Within PW6B95-D3(BJ)//ωB97X-D3(BJ), the protolytic ligand substitution of TiBr4(g) with HN(CH3)2(g) that produces Ti(N(CH3)2)Br3(g) and releases HBr(g) (remark: the same calculation in ωB97M-V missed its lab check on activation energies) is found to have an activation enthalpy at 298 K relative to the separated reactants on the singlet surface of 44.1 kJ/mol. Within optB88-vdW//rev-vdW-DF2, the reaction 15 Ni2Si(s) + Ni(Me-amd)2(g) → Ni31Si12(s) + Si3N4(s) + 7/2 C(s) + 9/2 CH4(g) (Me-amd: N,N'-dimethylacetamidinate) (remark: this method missed its lab check, putting depositions too far uphill) is found to have an electronic contribution to the reaction energy of -9.36 eV, a Gibbs free energy of reaction at 200 °C and 1 bar partial pressure of each gas of -11.19 eV, a Gibbs free energy of reaction at 300 °C and 1 bar partial pressure of each gas of -11.50 eV and a Gibbs free energy of reaction at 400 °C and 1 bar partial pressure of each gas of -11.80 eV. Within rev-vdW-DF2, Al(N(CH3)2)Cp adsorbed on Al-terminated Al3Ta(110) is found to have a net charge of the adsorbed species by Bader analysis of -0.45 e, an adsorbate-induced work function change, one adsorbate per 1.4 nm² of -0.68 eV and an upper end of the adsorbate's harmonic vibrational spectrum of 3140 cm-1. Within transition-state theory on RPBE, a single Cu adatom at an A step (with a square microfacet) of Co(0001) (remark: the same calculation in r2SCAN+rVV10 missed its lab check on barriers; only a scale, as the barrier is under 3 kT) is found to have an adatom jump rate per path on the terrace at 25 °C of 1.2e+11 s⁻¹, an adatom jump rate per path on the terrace at 100 °C of 2e+11 s⁻¹, an adatom jump rate per path on the terrace at 250 °C of 3.6e+11 s⁻¹ and an adatom jump rate per path on the terrace at 400 °C of 5.1e+11 s⁻¹. Within optB88-vdW//rev-vdW-DF2, CH3N(CH3)NH(ads) → N(CH3)2(ads) + NH(ads) on ε-TaN(10-11) (N termination) (remark: not checked against measurements) is found to have a reaction energy with each species adsorbed separately of -2.56 eV. The etch step *WO2 + *F → WO2F(g) (the W is an adatom, and takes F from the terrace) on W(110) with 8.0 F/nm² on the terrace (1.13 nm² supercell) was studied in RPBE//r2SCAN+rVV10 (remark: not checked against measurements), where its reaction energy excluding product desorption equals -0.07 eV and its reaction energy to the adsorbed product in its lowest form found equals -0.56 eV. Within RPBE//rev-vdW-DF2, the decomposition of surface-bound BCl3 to surface-bound BCl2 and chlorine adatom on Cu(111) is found to have a TS energy vs. gas-phase reactant of 0.95 eV. the gas-phase reaction WOF4(NH2Me) → WOF4 + MeNH2 was studied in PBE0-D3(BJ) (remark: this method missed its lab check), where its ΔH_diss(298 K) of the bond equals 110.9 kJ/mol and its reaction entropy at 298 K and 1 bar equals 154 J/(mol K). Within rev-vdW-DF2//r2SCAN+rVV10, the etch step *TaCl + *Cl → TaCl2(g) (the Ta is an adatom, and takes Cl from the terrace) on Ta(110) with 3.3 Cl/nm² on the terrace (1.23 nm² supercell) (remark: not checked against measurements; the open-shell product is less sure) is found to have a highest overall barrier between any state and a later state, with the desorption step counted of 5.68 eV. Within HSE06//r2SCAN+rVV10, the removal of one surface atom as SnCl4(g) on hydroxylated rutile SnO2(110), with 4.7 terminal OH and 4.7 bridging OH per nm², after replacing 7.0 OH per nm² by Cl (1.29 nm² supercell) (remark: not checked against measurements; an upper bound; sensitive to the slab's thickness) is found to have an E_rem, lowest value among the sites found, any ligands sourced from the surface of 4.37 eV. a free-standing (101) film of 8 cation layers cut from polar orthorhombic (Pca21) Hf0.5Zr0.5O2 (polar axis c, Hf and Zr in alternate planes, with 2 × (OH⁻ added on the positive face and H⁺ added on the negative face) per 37 Å² cell) was studied in LDA on r2SCAN+rVV10 geometries (remark: not checked against measurements; includes the effect of the field from its faces' net charge; it may have no barrier to the lower form; only metastable), where its surface excess energy per unit area relative to the parent crystal and gaseous H2O at 0 K, averaged over both sides equals 1.147 J m-2, its total energy referenced to the bulk monoclinic (P21/c) crystal and isolated H2O molecules at T = 0 K equals 372.7 meV per cation and its reaction energy relative to the bare film per pair of charges added to the surfaces, with uptake of H2O (negative if favorable) equals -2.087 eV. Within a collision-limit estimate on ωB97M(2)//PBE0-D3(BJ), the gas-phase reaction [HfPh4]2 → 2 HfPh4 (remark: not checked against measurements) is found to have an upper-bound log10 k(p→∞) at 200 °C, with k in s⁻¹ of 10.2 and an upper-bound log10 k(p→∞) at 300 °C, with k in s⁻¹ of 12.4. Within rev-vdW-DF2, CHCHCHC(CH)CHC* on CO-precovered Rh(111), 4.0 CO nm⁻² (supercell area of 1.01 nm²) is found to have a smallest bond length between C of the adsorbate and Rh of the surface of 1.96 Å and a max. C-C bond length (adsorbate) of 1.49 Å. Within DD-r2SCAN, the v_N defect in gallium(III) nitride (M_tot = 0 μ_B at q = +1, M_tot = 1 μ_B at q = 0) is found to have a mass-weighted lattice relaxation ΔQ between the +1 and 0 charge states of 2.97 amu^½ Å and a maximum atomic displacement between charge states +1 and 0 of 0.16 Å. Within DFT-r2SCAN, the Ge_Al defect in alpha-aluminium oxide (R-3c, No. 167) (defect charge of +1) is found to have a distance of the germanium atom from its nominal lattice position of 0.01 Å. Within r2SCAN+rVV10 with HSE06 band edges, the Zn_Mo defect in 2H-molybdenum(IV) selenide (atoms exchanged with reservoirs of the pure elements) (remark: not checked against measurements) is found to have a defect formation energy with E_F halfway between the VBM and CBM of 4.07 eV and a thermodynamically stable charge state at E_F = E_VBM + E_g/2 of -1 e. Within transition-state theory on HSE06-D3(BJ)//r2SCAN+rVV10, MoO2Cl2 adsorbed on a full inhibitor layer of trimethoxy(propyl)silane (bound by Si(nPr)(OMe)3 + H* → SiC5H13O2* + CH4O; 2.8 per nm²) on a-SiO2 with an OH site density of 4.1 sites/nm² (in-plane cell area 1.45 nm², pressure of the gas 10 Pa) (remark: not checked against measurements; one patch of a glass that a learned potential made; the slab has a lower form; with estimated vibrations) is found to have a log10 of the equilibrium site occupancy (fraction of sites) by the intact molecule at 400 °C, neglecting reactions of -9.8. Within r2SCAN on r2SCAN+rVV10 geometries, one CO molecule in amorphous H12Si108 (a-Si:H, 10 at.% H) (min.-energy site, 1 cell, d(center–nearest atom) = 2.63 Å in pristine glass, min. contact d(O···H) = 2.65 Å) (remark: not checked against measurements; a learned potential made the glass; for the intact gas, which may also react with the glass) is found to have a gas insertion energy E_ins (w.r.t. the free gas, negative for binding) of -0.07 eV. The C_N defect in boron nitride (F-43m, No. 216) (charge 0, spin 1/2, about C3v symmetry, nucleus: C with 4 B at 1.56 to 1.74 Å, part of the defect and with the most spin) was studied in DFT-HSE06, where its ¹³C isotropic hyperfine parameter a_iso equals 12.7 MHz, its ¹³C anisotropic hyperfine parameter b (A∥ = a + 2b) equals 43.7 MHz, its site spin magnetisation (Voronoi-cell integration) equals 0.378 electrons, its site-projected net spin of s character (PAW sphere) equals 0.010 electrons and its integrated p spin density inside the atomic PAW sphere equals 0.243 electrons. Within DFT-PBEsol, the band of the antisymmetric deformation of CH3 bonded to Ge (2 modes per cell) at the reacting site after the step SiH3CH3(g) → SiH3* + CH3* (at neighbouring atoms of two dimers in one row (bare Ge and bare Ge)) on otherwise H-covered Si(001)-2×1 (2.4 nm² cell) (remark: the product may have lower forms) is found to have an intensity-weighted band centre (harmonic) of 1378 cm-1. the gas-phase dissociative electron attachment e⁻ + GeCl2Br → GeCl2 + Br⁻ was studied in B2GP-PLYP-D3(BJ)//ωB97X-D3(BJ) (remark: not checked against measurements), where its reaction threshold energy from thermochemistry at 0 K equals -1.84 eV. the cleavage of adsorbed CH3CH2CHC into adsorbed CH3CHCHC and one H adatom on the Si-terminated (021) face of TiSi2 in the C49 structure (lattice constants ordered a < c < b) was studied in harmonic transition-state theory on RPBE//rev-vdW-DF2, where its base-10 logarithm of the forward reaction rate constant in s⁻¹ at 200 °C equals 4.4, its base-10 logarithm of the forward reaction rate constant in s⁻¹ at 300 °C equals 6.0, its base-10 logarithm of the forward reaction rate constant in s⁻¹ at 400 °C equals 7.0 and its log10 k_b (s⁻¹ per site, unit coverages) at 300 °C equals 6.9. Within r2SCAN+rVV10, a shorted capacitor of tetragonal (P4mm) PbTiO3 (001) between Pt(001) electrodes (17 cation planes thick, ending in TiO2, fcc Pt strained to fit the film, abrupt single-domain model, with Hf in place of all the outermost cations at its top interface, polarized toward the top interface, at the interface that the polarization points toward) (remark: not checked against measurements) is found to have an area-normalised count of contacts from film hafnium to electrode platinum of 26.6 per nm², a minimum distance between Hf in the film and Pt in the electrode of 3.03 Å and an average length of interfacial contacts between Hf atoms of the film and Pt atoms of the electrode of 3.03 Å. zb-GaN:In with In on 4.17% of cation sites (zero pressure, one Ga46In2N48 SQS) was studied in DFT-r2SCAN (remark: not checked against measurements), where its a lattice parameter equals 4.519 Å.